Simulation summary

Formula; Symmetry; experimental value; Method; Remark; Result
Ti2NbSb2; Cmc21; -; r2SCAN; -; "mean Bader charge (Ti) 1.14 e; mean Bader charge (Nb) 0.49 e; mean Bader charge (Sb) -1.39 e"
Fr2UF7; C2/c; -; r²SCAN+U shifted to the HSE06 gap; -; "refractive index at long wavelengths 1.63; electronic permittivity 2.65; refractive index at 589 nm 1.65; birefringence at long wavelengths 0.034; birefringence at 589 nm 0.037; Abbe number 49"
BiCoO(PO4); P21/c; -; r²SCAN+U; -; mean spins with what they induce (Co) 3 μB
NiPtS4; C2/m; -; r²SCAN+rVV10; -; bulk modulus 48 GPa
Li3VSe2S2; Cmm2; -; r²SCAN+rVV10; -; mean electron mass 2.50 m_e
Er3Ir3Ga8; Immm; -; r2SCAN; metallic, and in good metals electrons carry most of the heat; "electronic thermal conductivity by Wiedemann Franz at 300 K 11 W/(m K); bulk over shear modulus 1.90; longitudinal sound speed 4.19 km/s; transverse sound speed 2.33 km/s; mean sound speed 2.59 km/s; Debye temperature 297 K; minimum lattice thermal conductivity 0.73 W/(m K)"
Pd7Cu4Au; P-3m1; -; r2SCAN; -; mean interband ε2 from 800 to 2500 nm 46
RbP7; Pbcm; -; r²SCAN+rVV10; -; "field gradient Vzz (Rb) -3.42 ×10²¹ V/m²; field gradient's asymmetry (Rb) 0.20; quadrupole coupling size (Rb) 11.0 MHz; highest NQR line (Rb) 5.56 MHz"
HfTi2Ni2Pd2As4; Pm; -; r2SCAN; -; volume 15.9 Å³/atom
Ba2YCrO6; Fm-3m; -; r²SCAN+U shifted to the HSE06 gap; -; "refractive index at long wavelengths 2.49; electronic permittivity 6.18; refractive index at 589 nm 1.32; onset of direct absorption at 1 per μm 1.85 eV; calculated onset above band gap 0.00 eV; onset of direct absorption at 10 per μm 1.86 eV"
CaBr2·2H2O; C2/m; -; r²SCAN + SOC; -; "valence spin splitting 0.00 meV; valence spin splitting coefficient α 0.00 eV Å; conduction spin splitting 0.00 meV; conduction spin splitting coefficient α 0.00 eV Å"
HfAl2Si; Cmcm; -; r2SCAN; -; energy of formation -0.35 eV/atom
K3Lu(PO4)2; P21/m; -; HSE06; -; "calculated least direct gap 7.13 eV; calculated band gap with spin-orbit coupling 7.06 eV"
K2PbCrCl6; P-1; -; r²SCAN+U+rVV10 shifted to the HSE06 gap; -; "refractive index at long wavelengths 1.79; electronic permittivity 3.21; refractive index at 589 nm 1.83; birefringence at long wavelengths 0.049; birefringence at 589 nm 0.062; Abbe number 23"
FeRhPt6; P4/mmm; -; r2SCAN; -; "states at the Fermi level per eV per atom of its element (Fe 3d) 0.70; states at the Fermi level per eV per atom of its element (Rh 4d) 1.83; states at the Fermi level per eV per atom of its element (Pt 5d) 0.81"
Na2NbOF5; Cm; -; r2SCAN; -; volume 13.4 Å³/atom
NHS7; Pnma; -; r²SCAN+rVV10; -; "mean Bader basin volume (N) 13.8 Å³; mean Bader basin volume (H) 3.0 Å³; mean Bader basin volume (S) 25.2 Å³"
YSc2Sb; Cmcm; -; r²SCAN+rVV10; -; "elastic constant (C44) 38.4 GPa; elastic constant (C55) 50.7 GPa; elastic constant (C66) 49.4 GPa"
SrIrSi2; Cmcm; -; r2SCAN; -; "absorption of a small sphere in water (400 to 700 nm) 23 μm²/μm³; absorption of a small sphere in water (700 to 1350 nm) 8.1 μm²/μm³"
HfMn4Ni15; P4/mmm; -; r2SCAN; -; net moment 1.11 μB/atom
SrIrPtGa2; P4/nmm; -; r2SCAN; -; "elastic constant (C11) 164 GPa; elastic constant (C12) 77.0 GPa; elastic constant (C13) 95.0 GPa; elastic constant (C33) 154 GPa; elastic constant (C44) 40.5 GPa; elastic constant (C66) 38.9 GPa"
CsErMnCl6; P312; -; r²SCAN+U+rVV10; -; "nearest neighbours (Mn–Cl) 2.55 Å; nearest neighbours (Er–Cl) 2.61 Å; nearest neighbours (Cs–Cl) 3.43 Å"
Ba2MnHfTe5; Cmc21; -; r²SCAN+rVV10; -; "electron density of states mass 0.75 m_e; effective density of conduction states at 300 K 1.6e+19 per cm³; distance to the next conduction band of its spin 0.16 eV; hole mass 1.2 m_e; hole density of states mass 1.4 m_e; effective density of valence states at 300 K 4e+19 per cm³"
IrAu3Zn4; P4/mmm; -; r2SCAN; -; "states at the Fermi level per eV per atom of its element (Ir 5d) 0.36; states at the Fermi level per eV per atom of its element (Au 5d) 0.055; states at the Fermi level per eV per atom of its element (Zn 3d) 0.008"
LiZrNiGa; F-43m; -; r2SCAN; -; "calculated least direct gap slope with log volume -1.23 eV; hydrostatic bulk modulus 124 GPa"
VPd9Sb2; P4/mmm; -; r2SCAN; -; largest spin moment within a sphere 1.91 μB
Ta2NbMoB4; Amm2; -; r2SCAN; -; "width of hyperbolic range 0.00 eV; mean interband ε2 from 800 to 2500 nm 33"
PbBeF4; Pnma; PbBeF4 (phase not stated): refractive index 1.62 (at 589 nm, greatest principal value), refractive index 1.612 (at 589 nm, least principal value); r²SCAN+rVV10 shifted to the HSE06 gap; -; "refractive index at 589 nm (along a) 1.63; refractive index at 589 nm (along b) 1.65; refractive index at 589 nm (along c) 1.63"
FeNi3; Cmmm; -; r2SCAN; -; "nearest neighbours (Fe–Ni) 2.47 Å; nearest neighbours (Ni–Ni) 2.47 Å"
Y6FeBi2; P-62m; -; r²SCAN+rVV10; -; states at Fermi level with spin-orbit coupling 0.61 per eV per atom
Li3CmI6; C2; -; r²SCAN+rVV10 shifted to the HSE06 gap; -; "onset of direct absorption at 1 per μm 4.18 eV; calculated onset above band gap 0.30 eV; onset of direct absorption at 10 per μm 4.94 eV; direct absorption at 589 nm 0.00 per μm; efficiency of an ideal solar cell 0.5 μm thick by direct absorption 0.0 %"
KBi2Cl8; Cmmm; -; r²SCAN+rVV10; -; "states at the Fermi level per eV per atom of its element (Bi 6s) 0.00; states at the Fermi level per eV per atom of its element (Bi 6p) 0.003; states at the Fermi level per eV per atom of its element (Cl 3p) 0.053"